Hf2Nb5Ga3Al20 [Cmmm] / r2SCAN meta-GGA / B<sub>0</sub> 128 GPa
I<sub>4</sub>InSn [P1, #1] / r2SCAN meta-GGA / B<sub>0</sub> 6 GPa
Au<sub>3</sub>ErSb<sub>4</sub>Sm<sub>2</sub> [I-42d, #122] / r2SCAN meta-GGA / B<sub>0</sub> 86 GPa
GaHf<sub>2</sub>O<sub>8</sub>Ta [Imm2, #44] / r2SCAN meta-GGA / B<sub>0</sub> 221 GPa
BaHgTe<sub>5</sub>Zn<sub>3</sub> [P2<sub>1</sub>3, #198] / r2SCAN+rVV10 / B<sub>0</sub> 35 GPa
KP<sub>2</sub>Rh<sub>2</sub> [I4/mmm, #139] / r2SCAN meta-GGA / B<sub>0</sub> 61 GPa
AsCo<sub>7</sub>P<sub>3</sub> [I4/mmm, #139] / r2SCAN meta-GGA / B<sub>0</sub> 184 GPa
Li<sub>2</sub>O<sub>6</sub>SnV<sub>2</sub> [Pnma, #62] / r2SCAN+U / B<sub>0</sub> 123 GPa
B1 CV / DFT (PBEsol) / B<sub>0</sub> 330 GPa
B<sub>10</sub>In<sub>8</sub>O<sub>30</sub>RuZr [P1, #1] / r2SCAN meta-GGA / B<sub>0</sub> 176 GPa
CsHf<sub>4</sub>Lu<sub>4</sub>O<sub>16</sub>Rb<sub>3</sub> [C2/m, #12] / r2SCAN meta-GGA / B<sub>0</sub> 52 GPa
CsSc3S4 [R-3m] / r2SCAN+rVV10 / B<sub>0</sub> 73 GPa